FrTmO2 (space group P6_3/mmc, no. 194); r²SCAN shifted to the HSE06 gap; refractive index at long wavelengths: 1.98; electronic permittivity: 3.91; refractive index at 589 nm: 2.01; birefringence at long wavelengths: 0.070; birefringence at 589 nm: 0.068; Abbe number: 37
TlBiCdCl6 (space group P-31c); r²SCAN shifted to the HSE06 gap+SOC; refractive index at long wavelengths: 1.99; electronic permittivity: 3.94; refractive index at 589 nm: 2.08; birefringence at long wavelengths: 0.018; birefringence at 589 nm: 0.018; Abbe number: 13